orthorhombic Zr-Mo-Mn compound ZrMoMn (Imma); r²SCAN; mean atomic volume: 16.9 Å3/atom
tetragonal Bi2 I1 O4 Y1 (P4/mmm); r2SCAN shifted to the HSE06 gap + spin-orbit coupling; static index of refraction (electronic only): 2.49; high-frequency relative permittivity: 6.18; index of refraction n for 589 nm light: 2.75; optical anisotropy Δn in the long-wavelength limit: 0.131; refractive-index anisotropy at 589 nm: 0.245; photon energy at which the direct absorption coefficient reaches 1 μm⁻¹: 2.08 eV